DFT results

| compound | case | method | remark | result |
|---|---|---|---|---|
| amorphous InGaO_x (In/Ga = 2/1) | In atom (neighbours O at 2.08, 2.08, 2.14, 2.23 and 2.24 Å; nearest metal Ga at 2.93 Å; 4.87 Å from the defect) at an O vacancy (charge +1; the missing O was bonded to 4 In; nearest metals In at 2.1 Å, In at 2.2 Å, In at 2.3 Å, In at 2.7 Å and Ga at 3.6 Å) | LAK on r²SCAN geometries | a learned potential made the glass; this form is never the stable one in HSE06 | s contribution to the local spin moment in the PAW sphere 0.003 electrons; p-orbital spin population in the atom's PAW sphere 0.002 electrons; d component of the site-projected spin magnetisation (PAW sphere) 0.000 electrons |
| SiFN(CH3)2(ads) → N(CH3)2(ads) + SiF(ads) on C49-TiSi2(021) (Si termination, a < c < b) | - | harmonic transition-state theory on optB88-vdW//rev-vdW-DF2 | the same calculation in rev-vdW-DF2 missed its lab check on barriers | lg(k_fwd/s⁻¹) at 200 °C 10.6; lg(k_fwd/s⁻¹) at 300 °C 11.1; lg(k_fwd/s⁻¹) at 400 °C 11.4; common logarithm of the rate constant of the back reaction in s⁻¹ per site, at 300 °C and unit coverages 8.0 |
| reaction of adsorbed Co(CH2CHCH2) with adsorbed H to give adsorbed Co and adsorbed CH3CHCH2 on Al/Co-terminated CoAl(110) | - | harmonic transition-state theory on optB88-vdW//rev-vdW-DF2 | the same calculation in rev-vdW-DF2 missed its lab check on barriers; the program warned about an electronic state | log10(kf/s⁻¹) at 200 °C, per site at unit coverages -3.1; log10(kf/s⁻¹) at 300 °C, per site at unit coverages -0.4; log10(kf/s⁻¹) at 400 °C, per site at unit coverages 1.5; common logarithm of the rate constant of the back reaction in s⁻¹ per site, at 300 °C and unit coverages 3.5 |
| bilayer of α-In2Se3 (fourfold side down) sliding from AbBcA BcCaB to AbBcA CaAbC stacking | stacking written from the bottom layer up, anion sites capitalized | optB86b-vdW | not checked against measurements; rough, as the gap is nearly or fully closed; a layer's own planes slip at some shifts, so it may keep its form only by symmetry | change in the electrostatic potential discontinuity, top-side minus bottom-side vacuum 14.2 mV; switchable 2D polarisation (half the magnitude of the change in vertical dipole per unit area) 0.063 pC/m |
| amorphous InGaZnO4 of low density (5.24 g/cm³) | O atom (bonded to 2 Ga and 1 Zn; 3.43 Å from the defect) at an O vacancy (charge +2; the missing O was bonded to 1 In and 2 Zn; nearest metals Zn at 2.2 Å, In at 2.4 Å, Zn at 3.0 Å, Ga at 3.1 Å and Ga at 3.2 Å) | LAK on r²SCAN geometries | such values missed their lab check; a learned potential made the glass | ¹⁷O QCC (C_Q) 5.74 MHz |
| rock salt AlN with Cr on 50% of the cation sites | stress-free, one quasi-random Al24Cr24N48 cell | LDA | the same calculation in r2SCAN+rVV10 missed its lab check; a structure wasn't relaxed in its final electronic state; an electronic state is unsure; a structure has almost no gap, so the k-mesh may be too coarse; sensitive to the k-mesh or electronic state | energy relative to the wurtzite phase -232.2 meV per formula unit |
| breakdown of CHCHC already adsorbed on ruthenium (10-11) into CHC* and CH* | - | rev-vdW-DF2 | - | stretched C–C distance of the dissociating bond in the transition state 1.81 Å; magnitude of the imaginary frequency at the transition state in the rigid-slab approximation 344 cm⁻¹; transition-state net Bader charge of the adsorbate -1.09 e; zero-point vibrational energy correction to the forward reaction barrier -0.08 eV |
| SiH2Cl2 on the 0.5 ML threefold-O (2×1) precovered Mo(110) surface | undissociated, 0.89 molecules/nm² | rev-vdW-DF2 | not checked against measurements; at best metastable, as a reacted form is lower in r2SCAN+rVV10 | adsorption energy (negative if bound) -0.46 eV |